Simulation summary

[HISS] N dangling-bond site backed by two Si with F added, close to the Si3N4/polar-GaN interfaces, 2.7 Å inside the a-Si3N4 layer, measured from interface 1 with the Ga-face (0001) of GaN (remark: one site in one model; shallow levels aren't counted; a lower structure may be missing; the passivant doesn't stay bonded at the defect; the defect moves or rebonds away from this site): preferred charge state in the p-type limit (Fermi level at the GaN VBM) = 0.00 e, stable charge state at the CBM of GaN = -2 e
[rev-vdW-DF2] subsurface interstitial H under the Rh(100) surface, the most weakly bound atom of an adsorbed layer of 15.5 H atoms/nm² (9 per cell), with the others left on the surface, most stable site 2.15 to 4.3 Å deep (remark: this method missed its lab check on pure metals): energy relative to adsorbed H = 0.57 eV
[rev-vdW-DF2 on r²SCAN+rVV10 geometries] hydrogenated amorphous SiC with 42 atomic percent hydrogen (simulated as Si40C44H60), reaction Si-C + HCl → Si-Cl + H-C of one molecule with one Si-C bond, attack at Si in 4-fold C coordination, breaking a typical 1.88 Å bond to C, which has 2 H and 2 Si nearest neighbors and bond angles of 107°, 108° and 111° with that bond (remark: barely checked against measurements; the glass is a bond-switching model; probably about 0.2 eV too low, to judge by coupled cluster on molecules): saddle-point energy (isolated molecule + pristine glass taken as zero) = 1.94 eV, activation energy relative to the molecule's lowest-energy state next to the bond = 2.24 eV
[r2SCAN meta-GGA] cubic AlSc (Pm-3m), vacancy-mediated migration of Pt, substitutional on the Sc site, paired with V_Sc (remark: this method missed its lab check; the whole cell distorts, so it may depend on the cell's size; may not be converged with the cell's size; an upper bound): diffusion activation energy at constant vacancy concentration = 0.96 eV
[HSE06 on r²SCAN geometries] amorphous Ga-Zn mixed oxide with a molar Ga-to-Zn ratio of 1:2, O atom (bonded to 1 Ga and 3 Zn; 3.42 Å from the defect) at an O vacancy holding two H (charge +2; as one H on metal and a hydroxyl; the missing O was bonded to 1 Ga and 3 Zn; nearest metals Zn at 1.7 Å, Zn at 2.0 Å, Zn at 2.9 Å, Ga at 3.0 Å and Zn at 3.1 Å) (remark: such values missed their lab check; a learned potential made the glass; includes a lasting rearrangement of the glass): ¹⁷O QCC (C_Q) = -2.03 MHz
[RPBE-D3//r²SCAN+rVV10] SiH3(NMe2) adsorbed on bare 4H-SiC(11-20), coverage 0.93 per nm², reacted: split into SiC2H8N (on C and Si) and H (on Si), 1 Si-H bond opened (remark: the same calculation in r2SCAN+rVV10 missed its lab check; other products may be lower): E_ads for reactive adsorption from the gas phase (negative if exothermic) = -3.95 eV
[B3LYP-D4/C-PCM] third saddle point on the path by which the OH⁻ anion cleaves the Si–N bond of the silicon nitride model compound Si(NH2)2(OH)-NHSiH3 in water, 6 further explicit waters, etchant at 1 mol/L, associative path; at this point: H transfer: distance between the central Si and the leaving N = 1.770 Å, magnitude of the imaginary frequency ν‡ = 802 1/cm
[rev-vdW-DF2] bare α-Al2O3(0001), ordered monolayer of the carboxylic acid C7H5F9O2 (R-COOH → RCOO* + H*, R = 1H,1H,2H,2H-perfluorohexyl, H* on a surface anion) (remark: not checked against measurements; a small difference, which magnifies errors; at one density or more, includes a rearrangement of the surface; at one density or more, a surface atom has sunk, which raises the work function, and another form may be as low): reaction energy ΔEr per molecule inserted into the monolayer (from 2.04 to 2.56 molecules/nm², negative if downhill) = -1.7 eV
[r²SCAN-D4//ωB97X-D3(BJ)] ligand redistribution NiCl2(g) + GeH4(g) → NiHCl(g) + GeH3Cl(g) (remark: not checked against measurements; the saddle lies below the separated products): enthalpic barrier at 298 K from infinitely separated reactants along the triplet reaction path = 57.7 kJ mol⁻¹
[r²SCAN on r²SCAN+rVV10 geometries] In0.5Ga0.5As(110) (clean surface), reacted HCl (split into Cl (on In) and H (on As)), adsorbate coverage of 0.69 per nm² (remark: the alloy is an ordered stand-in; other products may be lower): ΔVL on adsorption with respect to the adsorbate-free substrate = 0.32 eV
[a mean-field microkinetic model on r²SCAN+rVV10//rev-vdW-DF2 (worse than guessing on published processes)] thermal ALD of Ir on Ir(111) from Ir(hfac)(CO)2, then O3, doses: 10 Pa for 2 s then 100 Pa for 10 s, with 5 s purges, hfac: hexafluoroacetylacetonate (remark: this model missed its lab check; the model has no sink for the precursor's carbon, so any that stays limits growth; saturation is unsure, as dense layers rebuild the surface; near this end, the cycles swing, perhaps falsely, and their mean is taken): ALD window start temperature (temperature scan 50 to 400 °C) = 325 °C
[rev-vdW-DF2//r²SCAN+rVV10] β-Si3N4(0001) at a coverage of 6.0 F nm⁻² plus 6.0 NH nm⁻², reaction Si* + F* + SiBr4(g) → SiBr* + SiFBr3(g) at a top Si atom (originally bonded to 3 N and 1 F), 1.50 nm^2 surface supercell (remark: not checked against measurements): reaction energy of the ligand's uptake = 0.18 eV
[transition-state theory on ωB97M-V//r²SCAN+rVV10] α-cristobalite SiO2(101) surface with a single-silanol density of 4.9 nm⁻², reaction O-Co(C5H5)* + H2O2 → O-Co(OOH)* + CpH (co-reactant's ligand exchange; following O-H* + CoCp2 → O-Co(C5H5)* + CpH; the grafted Co is bonded to one O and one OH of the surface), periodic surface cell, 1.63 nm² (remark: r2SCAN+rVV10 missed its lab check on barriers; a lower path may exist; a spin crossing wasn't calculated; the products lie above the transition state; the reference surface isn't in its lowest form; the reference surface relaxed to a lower form; the surface rearranged as it relaxed): log10 of the reaction rate per free site in s⁻¹ from the gas at 1 Torr and 100 °C = -1.0, log10 of the reaction rate per free site in s⁻¹ from the gas at 1 Torr and 200 °C = -0.6, log10 of the reaction rate per free site in s⁻¹ from the gas at 1 Torr and 300 °C = -0.2, log10 of the reaction rate per free site in s⁻¹ from the gas at 1 Torr and 400 °C = 0.0, log10 k (s⁻¹) for barrier crossing from the adsorbed state, 100 °C = 4.9, log10 k (s⁻¹) for barrier crossing from the adsorbed state, 200 °C = 6.8
[HSE06 ΔSCF on r²SCAN geometries] amorphous In-Ga-Zn oxide (In:Ga:Zn = 10:1:1), O atom (neighbours In at 2.05 Å (which has 5 O), In at 2.15 Å (6 O), In at 2.22 Å (6 O); 2.71 Å from the defect) at interstitial H (charge -1; as H on metal; nearest metals In at 1.8 Å, Zn at 2.2 Å, In at 2.8 Å, In at 3.2 Å and In at 3.2 Å) (remark: not checked against measurements; a learned potential made the glass; usually not the lowest form at this charge; includes a lasting rearrangement of the glass; without the cell's charged background, about 0.2 eV higher per unit of positive charge): ΔBE(O 1s) relative to the O mean in the defect-free film = -0.68 eV
[r²SCAN molecular dynamics] bare Si0.5Ge0.5(100)-p(2×2) with asymmetric dimers, one impact of a neutral 15 eV Ar atom, impact along the surface normal, aimed at 0.1 Å from the centre of the broadest gap between the top-lying atoms, b = 0.51 Å relative to Ge 2.9 Å below the top and b = 1.52 Å relative to Ge 4.3 Å below the top, slab at 0 K, depths from the host's highest atom, sign negative above it (remark: one trajectory, not a mean): kinetic energy carried by the projectile 1.3 fs into the trajectory = 15.03 eV, kinetic energy carried by the projectile 8.9 fs into the trajectory = 14.99 eV, kinetic energy carried by the projectile 16.6 fs into the trajectory = 14.72 eV, kinetic energy carried by the projectile 24.4 fs into the trajectory = 13.68 eV, kinetic energy carried by the projectile 32.7 fs into the trajectory = 10.64 eV, kinetic energy carried by the projectile 45.8 fs into the trajectory = 3.36 eV
[HSE06 hybrid DFT] In vacancy near the interface of pseudomorphic In0.5Ga0.5As on InP(001), 6.7 Å from interface 1 on the InP side, site with 4 P neighbors (remark: one site in one model; one charge is only metastable; the defect moves or rebonds away from this site; not converged with the cell's size; this method missed its lab check): (0/-1) charge transition level above the VBM of In0.5Ga0.5As = 0.78 eV, trap depth below the In0.5Ga0.5As conduction band edge, 0/-1 transition = -0.27 eV, (0/-1) charge transition level above the VBM of InP = 1.24 eV, trap depth below the InP conduction band edge, 0/-1 transition = 0.08 eV
[r2SCAN meta-GGA] rhombohedral BaTiO3 (R3m), Ta on Ti's site: number of unpaired spins in charge state +1 = 0.0, number of unpaired spins in charge state 0 = 1
[PBE0-D3(BJ)//ωB97X-D3(BJ)] gas-phase protolysis NbH3Cp2 + HCOOH → NbH2(HCOO)Cp2 + H2 (remark: the same calculation in ωB97M-V missed its lab check on transition metals' reaction enthalpies): enthalpy change of the reaction at 298 K = -34.0 kJ mol⁻¹
[DD-PBE0 on HSE06 geometries] wurtzite aluminium nitride (P63mc), Li-H pair (Li_Al–H_i), charge 0, spin 1/2, about Cs symmetry, nucleus: Al with 4 N at 1.88 to 1.90 Å, 4.63 Å from the atom with the most spin, mean of 2 alike (remark: the isotropic part lacks core polarization): ²⁷Al Fermi contact coupling A_iso = -0.03 MHz, ²⁷Al anisotropic hyperfine constant b (A∥ = a + 2b) = 1.22 MHz
[harmonic transition-state theory on r²SCAN+rVV10//rev-vdW-DF2] reaction Al(CH3)* → Al* + CH3* on Al/Ir-terminated IrAl(110) precovered with 9.8 Al per nm², cell cross-section 1.02 nm^2 (remark: the same calculation in rev-vdW-DF2 missed its lab check on clean surfaces' barriers; the search may have missed a lower arrangement of the layer): log10 kb (s⁻¹ per site, unit coverages) at 300 °C = 7.2
[ωB97M-V//ωB97X-D3(BJ)] the gas-phase dissociation TeH(SMe)⁺ → TeH + SMe⁺ (rearranged) (remark: not checked against measurements): dissociation energy D_0 = 1.77 eV
[r²SCAN+rVV10] free-standing WSi2N4 monolayer with In at the Si site: stable charge state at midgap Fermi level = -1 e
[r²SCAN+rVV10] Ge(100)-(2×1) with the dangling bond of every dimer atom saturated by one H, O atom (in Cl2MoO2; bonded to Mo, and to Ge of the surface) of reacted MoO2Cl2 (inserted into a surface Ge-Ge bond), adsorbate coverage of 0.78 per nm² (remark: other products may be lower): bond length d(O-Mo) = 1.81 Å, O(adsorbate)-Ge(surface) bond distance = 1.84 Å, height above the topmost non-hydrogen atom of the adsorbate-free surface = 1.2 Å
[HSE06 on r²SCAN geometries] BAs (F-43m) with Se on 3.12% of the As sites (1.1×10²¹ cm⁻³), periodic array of neutral dopants, at the undoped r2SCAN lattice, no spin-orbit coupling (remark: not checked against measurements): Fermi level relative to the conduction band minimum of the undoped host at the same electron concentration with a jellium background = 0.308 eV
[r²SCAN+rVV10] adsorbate-free anatase TiO2(101), reaction SiCl4 → SiCl3* + Cl* (dissociative adsorption), slab area 1.16 nm² per cell (remark: not checked against measurements): E(pre-reaction complex) − E(surface) − E(gas-phase reactant) = -0.67 eV, E(product) − E(separated reactants) = -1.63 eV
[HISS] •Ga≡N3 defect near the Al2SiO5/GaN(0001) interface, 0.9 Å into the GaN from interface 1, the Ga face, (0001), of GaN against Al2SiO5, total charge 0, reaction: Ga-H → bare Ga + H on a nearby anion (remark: one path at one site in one model; not checked against measurements): forward energy barrier = 2.33 eV
[transition-state theory on RPBE//r²SCAN+rVV10] clean (110) surface of AlAs, reaction GaCl3(g) → GaCl2* + Cl* (dissociative adsorption; GaCl2 goes to the As atom and Cl to the Al atom) at two bonded surface atoms (bare Al and bare As), slab area 1.36 nm² per cell (remark: r2SCAN+rVV10 missed its lab check on barriers; the saddle may be that of another motion): log10 k for the surface reaction of the adsorbed reactant (k in s⁻¹, 400 °C) = 9.7, log10 k for the surface reaction of the adsorbed reactant (k in s⁻¹, 550 °C) = 10.3, log10 k for the surface reaction of the adsorbed reactant (k in s⁻¹, 700 °C) = 10.7
[r²SCAN on HSE06 geometries] zinc blende indium(III) phosphide (F-43m), Ge atom occupying a P lattice site (Ge_P), charge 0, spin 1/2, about C1 symmetry, nucleus: In with 3 P at 2.56 to 2.58 Å and 1 Ge at 2.58 Å, 2.58 Å from the atom with the most spin (remark: sensitive to the k-mesh; the isotropic part lacks core polarization; in a test radical the isotropic part was over 25% off the all-electron value): Fermi contact hyperfine parameter a of ¹¹⁵In = -56.9 MHz, axial component of the ¹¹⁵In hyperfine tensor, (A∥ − a_iso)/2 = 2.51 MHz
[RPBE on r²SCAN geometries] HfB2 (P6/mmm), Ni on Hf's site (remark: not checked against measurements; may not be converged with the cell's size): defect formation energy of dissolved Ni, chemical potentials fixed by bulk Ni and bulk Hf = 4.05 eV
[RPBE] a 4-atom Sn cluster on TiN(111), with a full layer of F in the places of the next N, lowest form found, unreacted with the surface (remark: the same calculation in r2SCAN+rVV10 missed its lab check; an idealized termination): mean adsorption energy per atom relative to free atoms (positive = exothermic) = 2.09 eV, fragmentation energy, N → 2 + 2 atoms, both fragments adsorbed = 3.51 eV
[r²SCAN+rVV10] free-standing SnO2(100) thin film (rutile, P42/mnm, 6 cation layers), 2×1 supercell, on each face 1 × (3 O → 2 N) per 30 Å² (remark: not checked against measurements): diagonal component of the surface stress tensor along the 6.40 Å cell edge (tension positive) = -0.21 N/m, diagonal component of the surface stress tensor perpendicular to the 6.40 Å lattice vector (tension taken as positive) = -1.75 N/m, absolute shear surface stress along the 6.40 Å lattice vector = 0.00 N/m
[ωB97X-D3(BJ)] vapor-phase conversion of IrCl3 to Ir(N(CH3)2)Cl2 by ligand exchange with SiH3N(CH3)2 (byproduct SiH3Cl): new Ir–N bond length in the first product = 1.78 Å, Mayer bond order of the new Ir-N bond in the first product = 1.46, Hirshfeld charge of Ir in the first product = 0.15 e, length of the new silicon–chlorine bond in the second reaction product = 2.05 Å, Mayer bond order of the second product's new silicon–chlorine bond = 1.13, Hirshfeld charge on Si in the second product = 0.34 e